Calculated properties

crystal; space group; theory; DD-r2SCANH minimum direct gap minus fundamental gap [eV]
AsLa2RbS2; P-3m1, No. 164; DD-r²SCANH with spin-orbit coupling; 0.43
AlLa2LuO6; R-3, No. 148; DD-r²SCANH with spin-orbit coupling; 0.03
BrLi5Te2; P3m1, No. 156; DD-r²SCANH with spin-orbit coupling; 0.32
malayaite (CaO5SiSn); -; DD-r²SCANH with spin-orbit coupling; 0.12
RbLiMgO2; C2/m; DD-r²SCANH with spin-orbit coupling; 0.05
PbSi2O6; P-31m; DD-r²SCANH with spin-orbit coupling; 0.20
Cl6PbRb2; Fm-3m, No. 225; DD-r²SCANH with spin-orbit coupling; 0.00
SrB4O7; Pmn21; DD-r²SCANH with spin-orbit coupling; 0.36